Compound, Space group, System, Theory, Remark, Result
cotunnite-type barium hydride, -, "(010) surface plane, 4.1 Å film", PET-MAD-S 1.6 (machine-learned potential), -, surface formation energy 0.47 J m⁻²
ordered Si0.5Ge0.5, "P3m1, trigonal", -, TPSS, -, theoretical Eg (direct) 0.774 eV
I2SSb2Se, "Pmn2_1, orthorhombic", "substitutional Si impurity at the Sb site (3-fold site), 1 in 8", r2SCAN+D3(BJ), doubtful: it includes the strain energy of another functional's geometry, substitution energy E_sub 0.87 eV
TaW, "Pm-3m, cubic", -, DFT-PBE, -, "mean density of states in a window of roughly ±0.4 eV centred on EF 0.720 states/eV per atom; Voigt–Reuss–Hill shear modulus 74.74 GPa; VRH-averaged elastic modulus E 203.7 GPa; mixing enthalpy (reference states: Ta and W, both in space group Im-3m) -93.20 meV/atom; ν_VRH 0.363; speed of sound (longitudinal, polycrystalline) 4.419 km/s"